Within ωB97M-V//ωB97X-D3(BJ), gaseous NbCl4(OSiMe3) (name: tetrachloro(trimethylsiloxo)niobium) is found to have a contribution of niobium 4d atomic orbitals to the molecular orbital holding the excess electron in the relaxed anion of 68 %, a contribution of chlorine 3p atomic orbitals to the molecular orbital holding the excess electron in the relaxed anion of 26 %, a fraction of the relaxed anion's excess-electron orbital outside the occupied free-atom shells of 6 % and an excess-electron orbital RMS radius (optimised anion) of 1.6 angstrom. Within DFT-r2SCAN, an oxygen atom occupying a phosphorus lattice site paired with a magnesium atom occupying a gallium lattice site (O(P)–Mg(Ga)) in 3C-GaP (charge -1, Cs symmetry, local vibrational mode: the 2nd highest of 3) is found to have a harmonic wavenumber ν̃ of 499 cm^-1, a harmonic vibrational frequency (64-site supercell, single k-point) of 497 cm^-1 and an ω_harm (¹⁶O→¹⁸O at defect O) of 474 cm^-1. V_O near the interface of amorphous SiO2 deposited on monolayer MoS2 (8.0 Å into the amorphous SiO2 from interface 1, total charge 0, reaction: Si-Si + H2O → Si-OH + H-Si) was studied in r²SCAN+rVV10 (remark: one path at one site in one model; may include a change elsewhere in the stack; only H's modes are counted, with one too many at the saddle; not checked against measurements), where its ΔZPE of the forward barrier for H equals -0.056 eV, its ΔE_ZPE‡ (forward, D) equals -0.039 eV, its zero-point vibrational energy correction to the reverse activation barrier, ordinary hydrogen (¹H) equals 0.014 eV, its zero-point contribution to the barrier of the back reaction with deuterium equals 0.010 eV, its reaction ZPE change, products minus reactants, with ¹H equals -0.069 eV and its reaction-energy shift from zero-point motion for ²H equals -0.049 eV. Within DFT-r2SCAN, an O atom (bonded to 1 In, 1 Ga and 2 Zn; 2.54 Å from the defect) at an O vacancy with one H 3.9 Å away (charge +1; as H on metal; the missing O was bonded to 1 In and 3 Zn; the metals nearest to the vacant site are Zn at 2.0 Å, Zn at 2.1 Å, Zn at 2.4 Å, In at 2.5 Å and In at 3.0 Å) in amorphous oxide with a metal composition of In:Ga:Zn = 3:1:1 (remark: such values missed their lab check; a learned potential made the glass) is found to have a ¹⁷O quadrupolar coupling constant C_Q of -3.00 MHz and a η (EFG) of 0.81.